DFT results

orthorhombic K2CdSn [Cmcm], V_Cd^{×} center, periodic cell with 32 atoms | HSE | calculated gap between filled and empty levels: 0.096 eV
rhombohedral Al7P3As4 [R3m], V_As^{×} center (site 4 of 4), periodic cell with 42 atoms | HSE12s | calculated gap between filled and empty levels: 0.000 eV
Li3AlGa2O6 [C2/m], Ni substituting for Li (site 2 of 2), 1 in 12 | HSE | calculated gap between filled and empty levels: 1.975 eV | net spin moment of the cell: 1 μB | largest spin moment on one atom: 0.943 μB
trigonal HfZrSSe3 [P3m1], I_S center (next to 3 Zr), site fraction 1/6 | GGA-PBEsol | calculated gap between filled and empty levels: 0.000 eV
hexagonal Ti3Al [P63/mmc], Au_Al center, site fraction 1/6 | r²SCAN | calculated gap between filled and empty levels: 0.000 eV
Te4O9 [R-3], Ir substituting for Te (6-fold site), 1 in 16 | CAM-B3LYP | calculated gap between filled and empty levels: 4.903 eV | net spin moment of the cell: 3 μB | largest spin moment on one atom: 1.365 μB
Ta3V3O13 [Cm] | r²SCAN | calculated gap between filled and empty levels: 0.147 eV
rhombohedral HgZn4S2Te3 [R3m] | optB86b-vdW | calculated gap between filled and empty levels: 0.000 eV
cubic ZrRuIrAl [F-43m], V_Al^{×} center, periodic cell with 32 atoms | v2-sregTM | calculated gap between filled and empty levels: 0.000 eV
tetragonal Ba2AuInO4 [P4/mmm], Hg_Au center, site fraction 1/4 | DD-r2SCANH | calculated gap between filled and empty levels: 1.470 eV | net spin moment of the cell: 1 μB | largest spin moment on one atom: 0.253 μB
triclinic CaSbO4 [P-1], Cl_O center (site 2 of 4), site fraction 1/16 | DD-PBE0 | calculated gap between filled and empty levels: 2.564 eV | net spin moment of the cell: 1 μB | largest spin moment on one atom: 0.356 μB
monoclinic CdSnGeO5 [C2/c], V_Sn^{×} center, periodic cell with 32 atoms | HSE | calculated gap between filled and empty levels: 0.050 eV | net spin moment of the cell: 4 μB | largest spin moment on one atom: 0.908 μB
tetragonal HfZrZn2 [P4/mmm], V_Hf^{×} center, periodic cell with 32 atoms | GGA-PBEsol | calculated gap between filled and empty levels: 0.000 eV
trigonal In5AlP4Sb2 [P3m1] | r2SCAN+D3(BJ)-ATM | calculated gap between filled and empty levels: 0.000 eV
monoclinic LaTl2BiSe4 [P2/m], V_Bi^{×} center, periodic cell with 32 atoms | HSE (remark: doubtful: a missing or small moment may come from starting with too little spin, or none) | calculated gap between filled and empty levels: 0.000 eV | net spin moment of the cell: 0.000 μB | largest spin moment on one atom: 0.000 μB
monoclinic KAuCl4 [P21/c], Co_Au center (site 1 of 2), site fraction 1/4 | DSH | calculated gap between filled and empty levels: 3.290 eV | net spin moment of the cell: 2 μB | largest spin moment on one atom: 2.456 μB
orthorhombic Hg3ZnTe4 [Amm2], As_Te center (next to 3 Hg and 1 Zn), with 25% arsenic | r²SCAN | calculated gap between filled and empty levels: 0.000 eV
hexagonal La3CrAlS7 [P63] | GGA-PBEsol (remark: doubtful: the moment doesn't fit the electron count, so bands are partly filled on this k-mesh) | calculated gap between filled and empty levels: 0.000 eV
Ga8TeSe5S2 [Pm], neutral S vacancy (site 2 of 2), 32-atom cell | rVV10 | calculated gap between filled and empty levels: 0.142 eV
monoclinic CuCrGeS4 [C2/m], Ge_S^{×} center (next to 1 Cr, 1 Cu and 2 Ge), periodic cell with 28 atoms | PBE0 (remark: doubtful: the moment doesn't fit the electron count, so bands are partly filled on this k-mesh) | calculated gap between filled and empty levels: 0.000 eV | net spin moment of the cell: 1 μB | largest spin moment on one atom: 3.174 μB
monoclinic SrAgCrSe3 [P21/m], Se_Ag^{×} center, periodic cell with 24 atoms | r2SCANh (remark: doubtful: the moment doesn't fit the electron count, so bands are partly filled on this k-mesh) | calculated gap between filled and empty levels: 0.000 eV | net spin moment of the cell: 12 μB | largest spin moment on one atom: 3.320 μB
Al5P3AsSb [R3m], Ge substituting for As, 1 in 4 | HSE | calculated gap between filled and empty levels: 0.000 eV
orthorhombic CuHg2AlTe4 [Pmn21], As_Te center (site 1 of 3), with 6.25% arsenic | GGA-PBEsol | calculated gap between filled and empty levels: 0.000 eV
monoclinic VIn7Se8 [Pm], middle dopant–dopant configuration | rVV10 (remark: doubtful: it relaxed to a cell whose proportions differ from the given one's by over 8%) | calculated gap between filled and empty levels: 0.000 eV
trigonal GaBPSb [P3m1], V_Sb^{×} center, periodic cell with 36 atoms | GGA-PBEsol (remark: doubtful: the moment doesn't fit the electron count, so bands are partly filled on this k-mesh) | calculated gap between filled and empty levels: 0.000 eV
orthorhombic Hg3SSeTe [Imm2], Cl_S center, site fraction 1/5 | HSE | calculated gap between filled and empty levels: 0.000 eV
monoclinic AsNbO4 [Pc], Cl_O center (site 3 of 4), site fraction 1/16 | GGA-PBEsol | calculated gap between filled and empty levels: 0.071 eV
trigonal Hg4SSe3 [P3m1] | GGA-PBEsol | calculated gap between filled and empty levels: 0.000 eV
chalcopyrite CdSnAs2, Cu_Cd center, site fraction 1/8 | GGA-PBEsol | calculated gap between filled and empty levels: 0.000 eV
Ge-I | AM05 | calculated gap between filled and empty levels: 0.000 eV
monoclinic K2Li2RhO4 [C2/m] | HSE | calculated gap between filled and empty levels: 1.199 eV | largest spin moment on one atom: 0.636 μB
rhombohedral In7Te10 [R32], Fe_In center (site 1 of 3), site fraction 1/14 | PBE0 | calculated gap between filled and empty levels: 1.259 eV | net spin moment of the cell: 5 μB | largest spin moment on one atom: 3.687 μB